With r2SCAN with semicore states, we obtain for a Zn atom (bonded to 4 O at 2.00 to 2.08 Å) in amorphous InZnO_x (In/Zn = 1/1) (pristine, quenched model 6) (remark: such values missed their lab check; a learned potential made the glass) a ⁶⁷Zn NQCC (C_Q) of 26.6 MHz. With rev-vdW-DF2//r2SCAN+rVV10, we obtain for the reaction Al* + 3 F* + 3 NH3(g) → Al(NH2)3(g) + 3 HF(g) at the added Al atom (originally bonded to 5 F) on α-AlF₃(011̄2) plus one AlF₃ unit (periodic surface cell, 1.92 nm² in area) (remark: r2SCAN+rVV10 missed its lab check on which materials etch) a net reaction energy per atom removed of 5.80 eV.